Within r2SCAN, trinickel tellurate (Ni<sub>3</sub>TeO<sub>6</sub>) [R-3] is found to have a net magnetization of 0.00 μB per atom.